Simulation summary

Formula	Case	Method	Remark	Result
dissociation of adsorbed CH4 into adsorbed CH3 and H on Co(0001)	-	RPBE//rev-vdW-DF2	not checked against measurements	surface reaction energy ΔE, each adsorbate in its own cell 0.34 eV
reaction MoH(EtCp)2* → Mo(EtCp)2* + H* on Mo(110)	-	rev-vdW-DF2	this method puts whole depositions too far uphill	surface reaction energy ΔE, each adsorbate in its own cell -0.23 eV
Al(CH3CH(CH2)CH3)2(acac)* → Al(CH3CH(CH2)CH3)2* + acac* on the Al/Ir-terminated IrAl(110) surface	acac: acetylacetonate	RPBE//rev-vdW-DF2	this method puts whole depositions too far uphill	surface reaction energy ΔE, each adsorbate in its own cell 0.24 eV
H-terminated Si(111) (one H per surface Si atom)	etch step (*Si)SiH3 + H(g) → *Si• + SiH4(g) (H• breaking the last Si-Si back bond), periodic slab with a lateral area of 1.15 nm²	HSE06-D3(BJ)//r²SCAN+rVV10 with a CCSD(T) cluster correction	not checked against measurements	energy of reaction for infinitely separated reactants and products -0.94 eV; ΔE (separated reactants → adsorbed products) -1.15 eV; desorption energy E_des of the volatile product 0.21 eV
reaction Mo(cyclo[CCHCHCHCHCH])(C6H6)* → Mo(C6H6)* + cyclo[CCHCHCHCHCH]* on Mo/N-terminated β-Mo2N(001)	-	rev-vdW-DF2	this method puts whole depositions too far uphill	surface reaction energy ΔE, each adsorbate in its own cell 0.69 eV
the reaction CH2CHCHC* → CHCHCHC* + H* on Al/Ni-terminated NiAl(110)	-	RPBE//rev-vdW-DF2	not checked against measurements	surface reaction energy ΔE, each adsorbate in its own cell 0.37 eV
amorphous TiO2 with 4.1×10¹⁴ OH/cm²	reaction [C6H6N]* + Ru(tmm)(CO)3 → [C6H6N]Ru(tmm)(CO)2* + CO (Ru(tmm)(CO)3 = tricarbonyl(trimethylenemethane)ruthenium) at a full inhibitor layer of aniline (bound by aniline + OH* → C6H6N* + H2O; 2.7 per nm²), lateral cell area: 1.46 nm²	optB88-vdW//r²SCAN+rVV10	not checked against measurements; one patch of a glass that a learned potential made; the separated products may be too high	reaction energy including product desorption, relative to the separated reactants 0.07 eV
bare Ru(0001) slab	reaction RuO4 → RuO3* + O* at a full inhibitor layer of ethanol (bound by EtOH → C2H5O* + ½ H2; 5.7 per nm²), less one molecule per cell,, lateral cell area: 1.57 nm²	optB88-vdW//r²SCAN+rVV10	not checked against measurements; other bonds change too; the inhibitors move aside, over an unknown barrier	energy of the adsorbed products relative to the separated reactants -4.83 eV
bare W(110) slab	reaction SiMe3(NMe2) → C5H14NSi* + H* (by C-H scission; SiMe3(NMe2) = (dimethylamino)trimethylsilane), lateral cell area: 1.13 nm²	RPBE//r²SCAN+rVV10	not checked against measurements	reaction energy before product desorption, relative to the separated reactants, with the surface annealed -0.30 eV
the reaction Al(CH3CH(CH2)CH3)3Cl* → Al(CH3CH(CH2)CH3)3* + Cl* on Al/Sc-terminated Al3Sc(111)	-	rev-vdW-DF2	this method puts whole depositions too far uphill	surface reaction energy ΔE, each adsorbate in its own cell -0.42 eV
amorphous Al2O3 with 7.2×10¹⁴ OH/cm²	reaction O-H* + MoOF4 → O-MoOF3* + HF at a full inhibitor layer of aniline (bound by aniline + OH* → C6H6N* + H2O; 4.5 per nm²), lateral cell area: 1.11 nm²	rev-vdW-DF2//r²SCAN+rVV10	not checked against measurements; includes a rearrangement of the surface; one patch of a glass that a learned potential made; other bonds change too; the slab has a lower form	reaction energy including product desorption, relative to the separated reactants 0.03 eV
p(2×2) asymmetric-dimer structure of clean Si0.5Ge0.5(100)	reaction SiHCl3 → SiHCl2* + Cl*, lateral cell area: 1.22 nm²	optB88-vdW//r²SCAN+rVV10	not checked against measurements; one random arrangement of the alloy	energy of the adsorbed products relative to the separated reactants -1.95 eV
the reaction cyclo[C(CH2CH3)CH2CH2CH2CH]* → cyclo[C(CH2CH3)CH2CH2CHCH]* + H* on Ni/Si-terminated NiSi(111)	-	rev-vdW-DF2	not checked against measurements	surface reaction energy ΔE, each adsorbate in its own cell -0.64 eV
NiO(100) at zero adsorbate coverage	etch step *OH + *OH → *O + H2O(g) (H2O forming from OH and a neighbouring OH; once the site has reacted with 2 HCl), lateral cell area of 1.38 nm²	RPBE//r²SCAN+rVV10	not checked against measurements; no Hubbard U; other bonds change too; the initial surface may have a lower form	reaction energy to separated products at the most favorable site found 0.15 eV
amorphous-phase HfO2	reaction Hf-O + CH3OH → Hf-OCH3 + H-O of one molecule with one Hf-O bond, at one 2.4 Å bond chosen for a low-lying TS, where the attacked Hf has 6 O neighbors and the leaving O has 4 Hf, at 88°, 122° and 132° to the bond	r²SCAN+rVV10	this method missed its lab check on reaction energies; a learned potential made the glass; other bonds change too; the search is unsure in glasses with a metal; the attacked bond doesn't fully break	ΔEr with respect to the isolated gas molecule and the empty glass host (exothermic if < 0) 0.49 eV
the reaction IrH(CO)3* + H* → Ir(CO)3* + H2* on Ir(111)	-	rev-vdW-DF2	this method puts whole depositions too far uphill	surface reaction energy ΔE, each adsorbate in its own cell 0.81 eV
transfer of one I atom from adsorbed Al(N(CH3)2)I2 to the Al-terminated γ-TiAl(110) surface to leave adsorbed Al(N(CH3)2)I	-	RPBE//rev-vdW-DF2	this method puts whole depositions too far uphill	surface reaction energy ΔE, each adsorbate in its own cell -0.15 eV
reaction Rh(cyclo[CH2CHCHCHCHCH])(MeCp)* → Rh(MeCp)* + cyclo[CH2CHCHCHCHCH]* on Rh(211)	-	RPBE//rev-vdW-DF2	this method puts whole depositions too far uphill; a bond is so stretched that an adsorbate may be little more than its pieces	surface reaction energy ΔE, each adsorbate in its own cell -0.58 eV
the reaction CH2OH* → HCHO* + H* on Si/Ti-terminated C54-TiSi2(131) (axes a < b < c)	-	optB88-vdW//rev-vdW-DF2	not checked against measurements	surface reaction energy ΔE, each adsorbate in its own cell -0.70 eV
amorphous SiO2 with 4.1×10¹⁴ OH/cm²	reaction O-H* + Si3H8 → O-SiH2(SiH3)* + SiH4, lateral cell area: 1.45 nm²	optB88-vdW//r²SCAN+rVV10	not checked against measurements; one patch of a glass that a learned potential made; the slab has a lower form	energy of the adsorbed products relative to the separated reactants -1.45 eV; reaction energy including product desorption, relative to the separated reactants -1.27 eV; desorption energy E_des of the gas-phase product 0.18 eV
SiBr2N(CH3)2* → N(CH3)2* + SiBr2* on hex. MoSi2(10-11) (Si-term.)	-	r²SCAN+rVV10//rev-vdW-DF2	not checked against measurements	surface reaction energy ΔE, each adsorbate in its own cell -0.29 eV
β-Si3N4(0001) with 6.0 × 10¹⁴ cm⁻² OH and 6.0 × 10¹⁴ cm⁻² NH	reaction [C4H12NSi]* + Ru(tmm)(CO)3 → [C4H12NSi]Ru(tmm)(CO)2* + CO (Ru(tmm)(CO)3 = tricarbonyl(trimethylenemethane)ruthenium) at a full inhibitor layer of bis(dimethylamino)dimethylsilane (bound by SiMe2(NMe2)2 + H* → SiC4H12N* + C2H7N; 2.0 per nm²), less one molecule per cell,, lateral cell area: 1.50 nm²	ωB97M-V//r²SCAN+rVV10	not checked against measurements; the slab has a lower form	energy of the adsorbed products relative to the separated reactants 0.72 eV; reaction energy including product desorption, relative to the separated reactants 0.73 eV
clean (100)-oriented TiN surface	reaction [C4H9O3P]H* + Hf(NMe2)4 → [C4H9O3P]Hf(NMe2)3* + HNMe2 (Hf(NMe2)4 = tetrakis(dimethylamido)hafnium) at a full inhibitor layer of butylphosphonic acid (bound by BuPO3H2 → PC4H10O3* + ½ H2; 5.6 per nm²), less one molecule per cell,, lateral cell area: 1.78 nm²	r²SCAN+rVV10	not checked against measurements	energy of the adsorbed products relative to the separated reactants 0.89 eV; reaction energy including product desorption, relative to the separated reactants 0.49 eV
B2* → 2 B* on Si-terminated IrSi(011) (b < a < c setting)	-	r²SCAN+rVV10//rev-vdW-DF2	not checked against measurements	surface reaction energy ΔE, each adsorbate in its own cell 1.21 eV
the reaction Ti(C2H5)I3* → Ti(C2H4)I3* + H* on Al-terminated Al3Ti(110)	-	rev-vdW-DF2	this method puts whole depositions too far uphill	surface reaction energy ΔE, each adsorbate in its own cell 0.36 eV
otherwise clean Si(001)-2×1, with one P atom in the nearest like top site that isn't bonded to the site	reaction H* + H* → H2(g) (recombinative desorption) at the two atoms of one dimer (Si-H and Si-H), 2.36 nm² cell	HSE06-D3(BJ)//r²SCAN+rVV10	not checked against measurements	reaction energy to the separated products 2.10 eV; energy change of reaction up to the adsorbed products 2.01 eV; desorption energy E_des (gaseous product) 0.09 eV
the reaction HCO* → CO* + H* on Al-terminated θ-CuAl2(001)	-	r²SCAN+rVV10//rev-vdW-DF2	not checked against measurements	surface reaction energy ΔE, each adsorbate in its own cell 1.49 eV